Computed values

BaCdCu2O4 (Cmmm, #65) / LDA (remark: doubtful: it includes the strain energy of another functional's geometry) / mixing enthalpy with respect to Cmmm BaCu3O4 and Cmmm BaCd3O4 58.61 meV/atom